Calculated properties

| compound | symmetry | system | theory | remark | result |
|---|---|---|---|---|---|
| bare Ir(111) | - | C atom (in C2H6N; bonded to 3 H and N; one of 2 alike) of the adsorbed product of the step Hf(NMe2)4 → Hf(NMe2)3* + NMe2*, coverage 0.98 per nm² | r2SCAN ΔSCF on r2SCAN+rVV10 geometries | not checked against measurements; the product may have lower forms | binding-energy shift ΔE_B of the C 1s level from that of C bound to 3 H and N in gaseous Hf[N(CH3)2]4 after addition of the adsorbate-free surface's work function φ -0.33 eV; initial-state C 1s binding-energy shift vs. C bound to 3 H and N in gas-phase TDMAH, after adding the adsorbate-free substrate's work function 2.14 eV; final-state (screening) part of the C 1s shift (relative to C bonded to 3 H and N in gaseous Hf(NMe2)4, after adding the adsorbate-free surface's work function) -2.47 eV |
| wurtzite GaN | P63mc | interstitial Ni, in its lowest form at each charge | r2SCAN meta-GGA | not checked against measurements | minimum principal component of the elastic dipole tensor, charge state +2, Fermi level at the valence band maximum (positive for expansion) 6.4 eV; middle eigenvalue of the elastic dipole tensor, charge state +2, E_F at the valence band maximum (positive for lattice expansion) 16.1 eV; largest principal elastic dipole component, q = +2, Fermi level referenced to and set at the VBM (positive sign for lattice dilation) 16.1 eV |
| bare TiN(100) versus amorphous Al2O3 with 7.2 OH per nm² | - | initial uptake of WCl5 with no inhibitor, precursor at 10 Pa | transition-state theory on rev-vdW-DF2//r2SCAN+rVV10 (no better than guessing on published processes) | this method missed its lab check on sticking probabilities; first steps on ideal surfaces, not a film's selectivity; one patch of a glass that a learned potential made; the slab has a lower form; this approach missed its lab check on selectivity; uptake on TiN(100) may be too high | decimal log of the ratio of uptake rates on TiN(100) and on Al2O3 at 250 °C 0.0; decimal log of the ratio of uptake rates on TiN(100) and on Al2O3 at 400 °C 0.0; decimal log of the ratio of uptake rates on TiN(100) and on Al2O3 at 550 °C 0.0 |
| bare RuAl(110) | - | surface Ru atom (bonded to 6 Al and 4 Ru, and to O of the adsorbate; level with the adsorbate-free surface's top heavy atom; one of 4 alike) beside reacted O2 (split into 2 × O (on Al and Ru)), coverage 1.00 per nm² | r2SCAN ΔSCF on r2SCAN+rVV10 geometries | its lab check passed, but had no case like this; other products may be lower | Ru 3d5/2 binding energy shift relative to the substrate peak -0.08 eV; ΔBE_initial(Ru 3d5/2) vs. substrate peak 0.05 eV; final-state contribution to the Ru 3d5/2 core-level shift relative to the substrate peak -0.13 eV |